Calculated properties

* BaGa2Ge2(100) surface (I4/mmm), thickness t = 17.8 Å: r2SCAN-L WF 3.63 eV
* TaW2Mo(010) surface (Immm), thickness t = 8.9 Å: HSE06 WF 4.70 eV
* HfTaNb2C4 (R3m), (11-20) surface, 6.3 Å film: HSE06 WF 3.89 eV
* Ca2YGa6, (10-10) film, about 13 Å thick ({11-20} on the underlying hexagonal axes), with Cd for the outermost Ca: HSE06 WF 4.57 eV
* YScFe2CGe2(010) surface (Cm), thickness t = 7.7 Å: HSE06 (remark: doubtful) WF 4.07 eV
* PtNi2(010) surface (Cmcm), thickness t = 11.0 Å: r2SCAN+rVV10 WF 5.33 eV
* NbGa(001) surface (I41/amd), thickness t = 9.8 Å: r²SCAN (remark: doubtful) WF 4.05 eV
* MgFe2(10-10) surface (P63/mmc), thickness t = 4.1 Å: MGGAC WF 3.90 eV
* Cr4N(010) surface (Fdd2), thickness t = 6.9 Å: PBEsol WF 3.81 eV
* TiPd, (010) surface slab, thickness t ≈ 11 Å (ordered-cell indices), Pt substitution at the outermost Pd sites: HSE06 WF 4.17 eV
* Ti3Zn2Ga(100) surface (Cmmm), thickness t = 5.9 Å: HSE06 WF 3.94 eV
* Ru2CoNi2Al3(11-20) surface (R3m), thickness t = 10.2 Å: r²SCAN WF 4.85 eV